With r2SCAN+rVV10, we obtain for orthorhombic Bi5O7I in Ibca, orthorhombic a volumetric mass density of 8.57 g cm⁻³, an E_hull (compound itself excluded from the hull) of -12 meV atom⁻¹ and an E_coh per atom of 3.94 eV atom⁻¹.